| compound | space group | method | magnetic moment [μ_B/atom] |
|---|---|---|---|
| trigonal Ta2Mo2Se5Te3 | P3m1, no. 156 | DFT-LDA | 0.00 |
| trigonal Co9Mn5 | P3m1, no. 156 | GGA-PBEsol | 0.44 |